| Crystal | System | Functional | Remark | Result |
|---|---|---|---|---|
| defect complex of C_O and F near the interface of amorphous SiO2 on amorphous InGaZnO4 | z = 5.4 Å into amorphous InGaZnO4, with z = 0 at interface 1 | TASK | one site in one model; one charge is only metastable; the glass itself may hold the carrier; includes a wider rearrangement of the stack; an unsure charge correction; the same calculation in HSE06 missed its lab check | transition level above valence band of amorphous InGaZnO4 (+4/+3) -0.15 eV |
| V_O with added N near the a-Al2O3/a-InGaZnO4 interface | z = 2.4 Å into amorphous InGaZnO4, with z = 0 at interface 1 | HISS | one site in one model; a metastable level in HSE06; the glass itself may hold the carrier; the defect moves or rebonds away from this site; includes a wider rearrangement of the stack; the same calculation in HSE06 missed its lab check | transition level above valence band of amorphous InGaZnO4 (+5/+4) 2.71 eV |
| defect complex of C_O and H near the interface of amorphous HfO2 on amorphous InGaZnO4 | z = 3.1 Å into amorphous InGaZnO4, with z = 0 at interface 1 | HSE | one site in one model; one charge is only metastable; the glass itself may hold the carrier; includes a wider rearrangement of the stack; its depth differs with its charge; this method missed its lab check | transition level above valence band of amorphous InGaZnO4 (+2/+1) 2.72 eV |